Calculated properties

| Compound | Case | Theory | Remark | Net spin on the atom (in its Voronoi cell) [electrons] | Net s spin on the atom (in its PAW sphere) [electrons] | Net p spin on the atom (in its PAW sphere) [electrons] |
|---|---|---|---|---|---|---|
| diamond cubic silicon | Al-vacancy complex (AlSi–VSi), charge 0, spin 1/2, about C2h symmetry, nucleus: Si with 3 Si at 2.35 to 2.40 Å and 1 Al at 2.78 Å, 3.69 Å from the atom with the most spin, mean of 4 alike | DFT-HSE06 | sensitive to the k-mesh | 0.055 | 0.005 | 0.020 |